Simulation summary

PET-OMat-S (machine-learned potential) gives Ti2PdFeZn2In2 in P-4m2 a V/N of 16.1 A^3/atom. DFT-r2SCAN predicts that TiTa3 in C2/m has a V/N of 17.8 A^3/atom. optPBE-vdW gives Sc2ZnCdSn2 in Amm2 (remark: doubtful: the cell and its end members may not have kept one structure) a mixing enthalpy with respect to P63/mmc ScZnSn and P63/mmc ScCdSn of 16.07 meV/atom. DFT-PBEsol gives CaLaZn in I4mm a calculated band gap of 0.00 eV.